Relaxed structures from a DFT study of the step O-H* + O-SiH2(NEt2)* → (O)2SiH2* + HNEt2 (earlier: SiH2(NEt2)2 binds at O-H and loses NEt2 as HNEt2) on amorphous InGaZnO4 with 6.9 OH per nm²

They can include metastable forms, forms that only their symmetry keeps from distorting, and reference structures, such as a clean host or a free molecule. Many lattices were held, and may come from another functional. Learned potentials proposed many of the starting structures, and made any amorphous part.

A slab (4 C, 12 Ga, 25 H, 12 In, 1 N, 55 O, 1 Si and 12 Zn atoms), relaxed in r2SCAN+rVV10 with the first 49 atoms held:
122
Lattice="10.829 0 0 0.3179 10.7511 0 0 0 25" pbc="T T F"
H 6.159 1.301 4.788
H 9.985 6.903 4.75
O 6.706 1.677 5.482
H 1.832 8.44 5.487
O 10.09 6.826 5.7
O 8.868 9.608 5.8
H 6.772 5.285 5.884
O 2.513 8.651 6.131
H 3.297 10.146 6.311
O 6.423 4.947 6.713
Zn 3.717 7.121 6.652
Zn 6.086 3.032 6.78
O 2.601 5.678 6.766
Zn 0.766 6.134 6.838
Ga 9.493 8.29 6.821
In 7.698 0.346 6.874
O 3.888 10.652 6.912
O 5.386 7.717 7.192
O 0.259 7.92 7.801
O 4.489 2.702 7.864
Ga 4.83 9.322 7.923
O 7.258 2.042 8.019
O 1.716 3.176 7.993
Zn 1.709 9.127 7.986
H 9.552 5.044 8.146
O 6.345 10.305 8.126
In 2.622 1.39 8.152
O 10.501 5.272 8.197
O 8.415 7.617 8.2
In 3.377 4.463 8.328
In 6.727 6.307 8.395
O 9.246 10.39 8.537
O 0.994 0.127 8.631
O 3.435 8.628 8.993
O 4.987 5.459 9.332
Ga 10.218 0.599 9.431
In 5.629 1.426 9.35
O 8.09 4.944 9.369
O 9.913 2.411 9.484
Zn 8.079 2.971 9.499
In 7.68 9.351 9.533
In 0.573 3.853 9.64
In 10.23 7.105 9.588
O 3.678 0.929 9.87
O 2.184 5.177 9.933
Zn 4.381 7.154 10.131
O 6.286 7.765 10.135
O 6.467 2.804 10.714
Zn 2.419 8.978 10.718
O 0.556 8.518 10.634
O 6.572 0.065 10.73
O 1.541 2.367 10.881
Zn 5.655 4.556 11.05
O 10.406 5.543 10.971
Ga 8.679 4.98 11.191
O 8.758 8.308 11.236
O 9.953 0.35 11.283
Ga 2.899 1.196 11.627
O 3.296 7.317 11.652
Ga 7.091 7.527 11.822
Ga 10.276 9.344 11.859
O 8.921 3.308 11.965
In 2.298 5.427 12.039
O 7.175 5.7 11.977
O 3.055 10.105 12.076
In 10.759 2.177 12.218
In 6.541 1.257 12.355
O 4.251 4.605 12.415
O 4.452 1.666 12.645
Zn 4.099 8.606 12.906
O 6.009 8.415 12.986
O 1.632 1.328 13.22
O 0.97 4.075 13.297
Ga 4.733 3.26 13.554
O 1.341 6.602 13.615
O 10.798 9.606 13.617
O 7.446 0.006 13.793
O 6.619 2.919 13.762
Ga 8.416 3.376 13.773
Zn 1.909 10.288 13.963
H 1.874 7.28 14.083
O 9.741 2.121 14.219
O 9.102 4.983 14.341
Ga 6.923 9.225 14.388
Zn 9.216 0.316 14.501
Ga 0.217 5.363 14.527
O 2.951 8.708 14.519
O 8.281 8.007 14.626
H 5.701 5.162 14.845
In 1.541 2.56 14.867
O 3.628 3.154 15.067
Zn 10.257 8.468 15.096
H 3.55 8.91 15.256
Ga 8.534 6.383 15.45
O 5.626 9.485 15.645
H 3.931 6.582 15.738
O 1.455 0.676 15.802
H 3.818 3.814 15.779
O 10.362 6.695 15.774
H 5.563 10.411 15.901
O 0.898 4.243 15.966
O 10.035 10.138 16.165
H 0.65 0.43 16.283
Si 6.045 4.935 16.285
H 6.438 3.527 16.547
O 7.273 5.925 16.66
H 2.63 5.959 16.732
H 0.383 4.246 16.777
C 3.68 6.273 16.76
H 9.384 10.083 16.871
N 4.525 5.106 17.078
H 3.206 8.278 17.385
C 3.849 7.453 17.705
H 4.882 7.809 17.708
H 2.704 3.223 17.966
C 4.358 4.545 18.424
H 5.083 3.731 18.531
H 2.206 4.795 18.618
C 2.96 4.006 18.684
H 3.556 7.197 18.726
H 4.614 5.291 19.189
H 2.907 3.578 19.688

A slab (4 C, 12 Ga, 25 H, 12 In, 1 N, 55 O, 1 Si and 12 Zn atoms), relaxed in rev-vdW-DF2 with the first 49 atoms held:
122
Lattice="10.829 0 0 0.3179 10.7511 0 0 0 25" pbc="T T F"
H 6.159 1.301 4.788
H 9.985 6.903 4.75
O 6.706 1.677 5.482
H 1.832 8.44 5.487
O 10.09 6.826 5.7
O 8.868 9.608 5.8
H 6.772 5.285 5.884
O 2.513 8.651 6.131
H 3.297 10.146 6.311
O 6.423 4.947 6.713
Zn 3.717 7.121 6.652
Zn 6.086 3.032 6.78
O 2.601 5.678 6.766
Zn 0.766 6.134 6.838
Ga 9.493 8.29 6.821
In 7.698 0.346 6.874
O 3.888 10.652 6.912
O 5.386 7.717 7.192
O 0.259 7.92 7.801
O 4.489 2.702 7.864
Ga 4.83 9.322 7.923
O 7.258 2.042 8.019
O 1.716 3.176 7.993
Zn 1.709 9.127 7.986
H 9.552 5.044 8.146
O 6.345 10.305 8.126
In 2.622 1.39 8.152
O 10.501 5.272 8.197
O 8.415 7.617 8.2
In 3.377 4.463 8.328
In 6.727 6.307 8.395
O 9.246 10.39 8.537
O 0.994 0.127 8.631
O 3.435 8.628 8.993
O 4.987 5.459 9.332
Ga 10.218 0.599 9.431
In 5.629 1.426 9.35
O 8.09 4.944 9.369
O 9.913 2.411 9.484
Zn 8.079 2.971 9.499
In 7.68 9.351 9.533
In 0.573 3.853 9.64
In 10.23 7.105 9.588
O 3.678 0.929 9.87
O 2.184 5.177 9.933
Zn 4.381 7.154 10.131
O 6.286 7.765 10.135
O 6.467 2.804 10.714
Zn 2.419 8.978 10.718
O 0.549 8.521 10.658
O 6.544 0.048 10.755
O 1.545 2.378 10.927
O 10.416 5.542 10.994
Zn 5.632 4.555 11.082
Ga 8.675 4.981 11.21
O 9.94 0.356 11.304
O 8.754 8.307 11.267
Ga 2.912 1.195 11.655
O 3.296 7.309 11.667
Ga 7.08 7.533 11.849
Ga 10.278 9.346 11.909
O 8.914 3.31 12.021
O 7.163 5.695 12.009
In 2.273 5.423 12.074
O 3.049 10.1 12.097
In 10.761 2.176 12.275
In 6.559 1.257 12.386
O 4.245 4.607 12.474
O 4.46 1.651 12.693
Zn 4.094 8.595 12.94
O 6.012 8.394 13.059
O 1.635 1.323 13.292
O 0.964 4.086 13.369
Ga 4.719 3.249 13.621
O 1.319 6.637 13.664
O 10.78 9.616 13.687
O 6.616 2.913 13.826
Ga 8.413 3.41 13.843
O 7.429 0.001 13.865
Zn 1.911 10.282 14.044
H 1.893 7.284 14.153
O 9.745 2.144 14.303
O 9.084 5.024 14.437
Ga 6.883 9.231 14.491
Zn 9.187 0.34 14.594
Ga 0.216 5.384 14.61
O 2.968 8.693 14.579
O 8.254 8.043 14.841
In 1.525 2.552 14.962
H 5.735 5.162 14.995
O 3.637 3.123 15.16
Zn 10.263 8.49 15.201
H 3.606 8.92 15.295
Ga 8.53 6.394 15.625
O 5.538 9.522 15.714
O 1.48 0.661 15.913
H 3.845 3.773 15.893
H 3.906 6.505 15.892
O 10.379 6.712 15.899
H 5.463 10.469 15.929
O 0.903 4.254 16.073
O 10.076 10.189 16.27
H 0.644 0.41 16.366
Si 6.072 4.88 16.437
H 6.471 3.457 16.667
H 0.311 4.206 16.843
H 2.625 5.89 16.939
O 7.307 5.87 16.863
C 3.685 6.201 16.932
H 9.42 10.124 16.985
N 4.533 5.023 17.228
H 3.229 8.22 17.559
H 4.929 7.754 17.828
C 3.89 7.392 17.865
H 2.736 3.084 18.124
C 4.38 4.443 18.575
H 5.123 3.631 18.669
C 2.988 3.88 18.844
H 2.213 4.661 18.784
H 3.636 7.141 18.908
H 4.635 5.189 19.352
H 2.95 3.448 19.857

A slab (4 C, 12 Ga, 25 H, 12 In, 1 N, 55 O, 1 Si and 12 Zn atoms), relaxed in PBEsol with the first 49 atoms held:
122
Lattice="10.829 0 0 0.3179 10.7511 0 0 0 25" pbc="T T F"
H 6.159 1.301 4.788
H 9.985 6.903 4.75
O 6.706 1.677 5.482
H 1.832 8.44 5.487
O 10.09 6.826 5.7
O 8.868 9.608 5.8
H 6.772 5.285 5.884
O 2.513 8.651 6.131
H 3.297 10.146 6.311
O 6.423 4.947 6.713
Zn 3.717 7.121 6.652
Zn 6.086 3.032 6.78
O 2.601 5.678 6.766
Zn 0.766 6.134 6.838
Ga 9.493 8.29 6.821
In 7.698 0.346 6.874
O 3.888 10.652 6.912
O 5.386 7.717 7.192
O 0.259 7.92 7.801
O 4.489 2.702 7.864
Ga 4.83 9.322 7.923
O 7.258 2.042 8.019
O 1.716 3.176 7.993
Zn 1.709 9.127 7.986
H 9.552 5.044 8.146
O 6.345 10.305 8.126
In 2.622 1.39 8.152
O 10.501 5.272 8.197
O 8.415 7.617 8.2
In 3.377 4.463 8.328
In 6.727 6.307 8.395
O 9.246 10.39 8.537
O 0.994 0.127 8.631
O 3.435 8.628 8.993
O 4.987 5.459 9.332
Ga 10.218 0.599 9.431
In 5.629 1.426 9.35
O 8.09 4.944 9.369
O 9.913 2.411 9.484
Zn 8.079 2.971 9.499
In 7.68 9.351 9.533
In 0.573 3.853 9.64
In 10.23 7.105 9.588
O 3.678 0.929 9.87
O 2.184 5.177 9.933
Zn 4.381 7.154 10.131
O 6.286 7.765 10.135
O 6.467 2.804 10.714
Zn 2.419 8.978 10.718
O 0.558 8.514 10.64
O 6.557 0.06 10.738
O 1.538 2.364 10.896
O 10.413 5.544 10.969
Zn 5.665 4.561 11.055
Ga 8.685 4.981 11.185
O 8.758 8.308 11.241
O 9.949 0.348 11.285
Ga 2.904 1.192 11.633
O 3.294 7.312 11.647
Ga 7.089 7.525 11.82
Ga 10.285 9.344 11.863
O 8.925 3.316 11.973
O 7.183 5.698 11.983
In 2.315 5.412 12.052
O 3.062 10.098 12.076
In 10.761 2.175 12.236
In 6.531 1.241 12.373
O 4.277 4.611 12.436
O 4.45 1.663 12.66
Zn 4.099 8.596 12.9
O 6.01 8.376 13.014
O 1.632 1.304 13.234
O 0.974 4.061 13.317
Ga 4.74 3.256 13.573
O 10.778 9.589 13.634
O 1.407 6.564 13.669
O 6.624 2.899 13.779
Ga 8.416 3.383 13.778
O 7.714 10.735 13.851
Zn 1.904 10.273 13.999
H 1.944 7.27 14.127
O 9.717 2.102 14.217
O 9.106 4.974 14.391
Ga 6.874 9.199 14.441
Zn 9.186 0.301 14.491
O 2.963 8.688 14.518
Ga 0.238 5.355 14.561
O 8.242 8.022 14.799
In 1.572 2.549 14.882
H 5.725 5.085 14.927
O 3.656 3.129 15.098
Zn 10.232 8.477 15.14
H 3.624 8.905 15.221
Ga 8.54 6.359 15.53
O 5.508 9.445 15.637
O 1.458 0.665 15.823
O 10.374 6.698 15.797
H 3.888 3.755 15.855
H 3.93 6.438 15.929
H 5.438 10.382 15.89
O 0.915 4.223 16.008
H 0.595 0.415 16.231
O 10.099 10.18 16.17
Si 6.111 4.804 16.362
H 6.531 3.383 16.587
H 0.293 4.134 16.751
O 7.328 5.818 16.759
H 9.46 10.145 16.901
H 2.681 5.794 16.995
C 3.745 6.096 16.965
N 4.584 4.905 17.184
H 3.35 8.095 17.677
C 4 7.241 17.931
H 5.046 7.585 17.872
H 2.797 2.954 18.05
C 4.464 4.279 18.506
H 5.207 3.462 18.55
C 3.08 3.722 18.79
H 2.311 4.513 18.778
H 3.777 6.958 18.974
H 4.745 4.997 19.303
H 3.059 3.254 19.788

A slab (12 Ga, 14 H, 12 In, 55 O, 1 Si and 12 Zn atoms), relaxed in r2SCAN+rVV10 with the first 49 atoms held:
106
Lattice="10.829 0 0 0.3179 10.7511 0 0 0 23" pbc="T T F"
H 6.159 1.301 4.788
H 9.985 6.903 4.75
O 6.706 1.677 5.482
H 1.832 8.44 5.487
O 10.09 6.826 5.7
O 8.868 9.608 5.8
H 6.772 5.285 5.884
O 2.513 8.651 6.131
H 3.297 10.146 6.311
O 6.423 4.947 6.713
Zn 3.717 7.121 6.652
Zn 6.086 3.032 6.78
O 2.601 5.678 6.766
Zn 0.766 6.134 6.838
Ga 9.493 8.29 6.821
In 7.698 0.346 6.874
O 3.888 10.652 6.912
O 5.386 7.717 7.192
O 0.259 7.92 7.801
O 4.489 2.702 7.864
Ga 4.83 9.322 7.923
O 7.258 2.042 8.019
O 1.716 3.176 7.993
Zn 1.709 9.127 7.986
H 9.552 5.044 8.146
O 6.345 10.305 8.126
In 2.622 1.39 8.152
O 10.501 5.272 8.197
O 8.415 7.617 8.2
In 3.377 4.463 8.328
In 6.727 6.307 8.395
O 9.246 10.39 8.537
O 0.994 0.127 8.631
O 3.435 8.628 8.993
O 4.987 5.459 9.332
Ga 10.218 0.599 9.431
In 5.629 1.426 9.35
O 8.09 4.944 9.369
O 9.913 2.411 9.484
Zn 8.079 2.971 9.499
In 7.68 9.351 9.533
In 0.573 3.853 9.64
In 10.23 7.105 9.588
O 3.678 0.929 9.87
O 2.184 5.177 9.933
Zn 4.381 7.154 10.131
O 6.286 7.765 10.135
O 6.467 2.804 10.714
Zn 2.419 8.978 10.718
O 0.571 8.508 10.628
O 6.578 0.072 10.729
O 1.543 2.364 10.871
Zn 5.667 4.58 11.044
O 10.401 5.532 10.972
Ga 8.671 4.976 11.194
O 8.78 8.321 11.159
O 9.957 0.353 11.278
Ga 2.894 1.196 11.616
O 3.294 7.317 11.655
Ga 10.277 9.34 11.831
Ga 7.142 7.558 11.87
O 8.898 3.284 11.955
In 2.288 5.433 12.031
O 7.171 5.715 11.976
O 3.041 10.108 12.085
In 10.756 2.181 12.2
In 6.528 1.265 12.35
O 4.253 4.618 12.419
O 4.442 1.653 12.644
Zn 4.091 8.602 12.904
O 5.989 8.518 12.959
O 1.644 1.354 13.219
O 0.947 4.074 13.285
Ga 4.711 3.249 13.532
O 1.291 6.612 13.576
O 10.826 9.641 13.573
O 7.46 0.054 13.799
O 6.583 2.938 13.787
Ga 8.388 3.33 13.763
Zn 1.907 10.307 13.928
H 1.843 7.295 14.022
O 8.403 7.871 13.969
O 9.759 2.122 14.22
O 9.095 4.913 14.317
Ga 7.101 9.183 14.29
Zn 9.257 0.32 14.5
Ga 0.184 5.362 14.503
O 2.876 8.669 14.478
In 1.464 2.569 14.867
Zn 10.306 8.412 14.941
O 3.589 3.205 15.043
Ga 8.451 6.425 15.15
H 3.283 8.663 15.351
H 3.657 3.98 15.613
O 10.249 6.696 15.691
O 1.37 0.671 15.767
O 0.948 4.307 15.954
O 6.458 8.99 15.976
O 9.865 9.982 16.089
O 7.01 6.334 16.211
H 0.629 0.425 16.338
H 4.65 7.21 16.292
Si 6.054 7.574 16.669
H 9.128 9.884 16.702
H 0.467 4.359 16.786
H 6.122 7.742 18.141

A slab (12 Ga, 14 H, 12 In, 55 O, 1 Si and 12 Zn atoms), relaxed in rev-vdW-DF2 with the first 49 atoms held:
106
Lattice="10.829 0 0 0.3179 10.7511 0 0 0 23" pbc="T T F"
H 6.159 1.301 4.788
H 9.985 6.903 4.75
O 6.706 1.677 5.482
H 1.832 8.44 5.487
O 10.09 6.826 5.7
O 8.868 9.608 5.8
H 6.772 5.285 5.884
O 2.513 8.651 6.131
H 3.297 10.146 6.311
O 6.423 4.947 6.713
Zn 3.717 7.121 6.652
Zn 6.086 3.032 6.78
O 2.601 5.678 6.766
Zn 0.766 6.134 6.838
Ga 9.493 8.29 6.821
In 7.698 0.346 6.874
O 3.888 10.652 6.912
O 5.386 7.717 7.192
O 0.259 7.92 7.801
O 4.489 2.702 7.864
Ga 4.83 9.322 7.923
O 7.258 2.042 8.019
O 1.716 3.176 7.993
Zn 1.709 9.127 7.986
H 9.552 5.044 8.146
O 6.345 10.305 8.126
In 2.622 1.39 8.152
O 10.501 5.272 8.197
O 8.415 7.617 8.2
In 3.377 4.463 8.328
In 6.727 6.307 8.395
O 9.246 10.39 8.537
O 0.994 0.127 8.631
O 3.435 8.628 8.993
O 4.987 5.459 9.332
Ga 10.218 0.599 9.431
In 5.629 1.426 9.35
O 8.09 4.944 9.369
O 9.913 2.411 9.484
Zn 8.079 2.971 9.499
In 7.68 9.351 9.533
In 0.573 3.853 9.64
In 10.23 7.105 9.588
O 3.678 0.929 9.87
O 2.184 5.177 9.933
Zn 4.381 7.154 10.131
O 6.286 7.765 10.135
O 6.467 2.804 10.714
Zn 2.419 8.978 10.718
O 0.561 8.51 10.653
O 6.555 0.058 10.756
O 1.545 2.375 10.922
O 10.415 5.531 10.993
Zn 5.644 4.567 11.074
Ga 8.674 4.972 11.214
O 8.77 8.316 11.206
O 9.943 0.357 11.297
Ga 2.91 1.198 11.649
O 3.294 7.311 11.669
Ga 7.119 7.549 11.876
Ga 10.28 9.342 11.885
O 8.904 3.29 12.016
O 7.165 5.702 12.012
In 2.267 5.428 12.065
O 3.031 10.104 12.107
In 10.763 2.171 12.268
In 6.548 1.252 12.392
O 4.251 4.625 12.472
O 4.454 1.648 12.694
Zn 4.086 8.604 12.935
O 5.991 8.487 13.007
O 1.661 1.351 13.293
O 0.964 4.079 13.374
Ga 4.719 3.251 13.596
O 1.277 6.645 13.626
O 10.808 9.656 13.646
O 6.596 2.929 13.843
Ga 8.4 3.359 13.84
O 7.403 0.038 13.913
Zn 1.902 10.308 14.025
H 1.866 7.306 14.089
O 8.42 7.892 14.169
O 9.756 2.117 14.296
O 9.112 4.93 14.443
Ga 7.048 9.147 14.4
O 2.891 8.658 14.537
Zn 9.194 0.328 14.611
Ga 0.22 5.379 14.611
In 1.506 2.565 14.965
O 3.643 3.196 15.149
Zn 10.312 8.428 15.052
Ga 8.469 6.425 15.334
H 3.331 8.671 15.407
H 3.705 3.995 15.706
O 10.294 6.705 15.84
O 1.433 0.662 15.888
O 6.276 8.94 16.042
O 1.024 4.325 16.067
O 9.971 10.045 16.216
H 0.628 0.415 16.39
O 7.023 6.306 16.401
H 4.592 7.027 16.393
Si 5.967 7.51 16.788
H 0.524 4.357 16.901
H 9.286 9.95 16.899
H 6 7.743 18.262

A slab (12 Ga, 14 H, 12 In, 55 O, 1 Si and 12 Zn atoms), relaxed in PBEsol with the first 49 atoms held:
106
Lattice="10.829 0 0 0.3179 10.7511 0 0 0 23" pbc="T T F"
H 6.159 1.301 4.788
H 9.985 6.903 4.75
O 6.706 1.677 5.482
H 1.832 8.44 5.487
O 10.09 6.826 5.7
O 8.868 9.608 5.8
H 6.772 5.285 5.884
O 2.513 8.651 6.131
H 3.297 10.146 6.311
O 6.423 4.947 6.713
Zn 3.717 7.121 6.652
Zn 6.086 3.032 6.78
O 2.601 5.678 6.766
Zn 0.766 6.134 6.838
Ga 9.493 8.29 6.821
In 7.698 0.346 6.874
O 3.888 10.652 6.912
O 5.386 7.717 7.192
O 0.259 7.92 7.801
O 4.489 2.702 7.864
Ga 4.83 9.322 7.923
O 7.258 2.042 8.019
O 1.716 3.176 7.993
Zn 1.709 9.127 7.986
H 9.552 5.044 8.146
O 6.345 10.305 8.126
In 2.622 1.39 8.152
O 10.501 5.272 8.197
O 8.415 7.617 8.2
In 3.377 4.463 8.328
In 6.727 6.307 8.395
O 9.246 10.39 8.537
O 0.994 0.127 8.631
O 3.435 8.628 8.993
O 4.987 5.459 9.332
Ga 10.218 0.599 9.431
In 5.629 1.426 9.35
O 8.09 4.944 9.369
O 9.913 2.411 9.484
Zn 8.079 2.971 9.499
In 7.68 9.351 9.533
In 0.573 3.853 9.64
In 10.23 7.105 9.588
O 3.678 0.929 9.87
O 2.184 5.177 9.933
Zn 4.381 7.154 10.131
O 6.286 7.765 10.135
O 6.467 2.804 10.714
Zn 2.419 8.978 10.718
O 0.57 8.51 10.629
O 6.56 0.066 10.732
O 1.539 2.36 10.884
O 10.407 5.534 10.971
Zn 5.672 4.577 11.053
Ga 8.676 4.975 11.189
O 8.775 8.319 11.172
O 9.949 0.355 11.277
Ga 2.9 1.19 11.622
O 3.295 7.314 11.651
Ga 10.278 9.344 11.83
Ga 7.135 7.546 11.868
O 8.905 3.298 11.973
In 2.302 5.417 12.042
O 7.178 5.706 11.984
O 3.048 10.098 12.09
In 10.758 2.176 12.219
In 6.531 1.252 12.36
O 4.272 4.618 12.434
O 4.447 1.64 12.654
Zn 4.098 8.603 12.895
O 5.991 8.473 12.995
O 1.649 1.328 13.228
O 0.95 4.052 13.312
Ga 4.717 3.235 13.537
O 1.363 6.565 13.626
O 10.82 9.626 13.578
O 7.437 0.022 13.819
O 6.59 2.913 13.801
Ga 8.392 3.334 13.781
O 8.418 7.85 14.039
Zn 1.893 10.289 13.959
H 1.912 7.293 14.051
O 9.745 2.094 14.219
Ga 7.099 9.146 14.329
O 9.109 4.878 14.422
Zn 9.223 0.301 14.502
O 2.868 8.633 14.464
Ga 0.227 5.344 14.551
In 1.491 2.539 14.884
Zn 10.301 8.407 14.959
O 3.615 3.175 15.062
Ga 8.48 6.408 15.231
H 3.285 8.615 15.346
H 3.651 3.982 15.609
O 10.296 6.694 15.724
O 1.382 0.637 15.789
O 1.008 4.28 15.995
O 6.479 9.014 16.028
O 9.955 10.013 16.102
H 0.555 0.383 16.257
O 7.07 6.344 16.333
H 4.682 7.21 16.391
H 0.484 4.283 16.815
Si 6.1 7.598 16.76
H 9.235 9.923 16.751
H 6.179 7.81 18.241
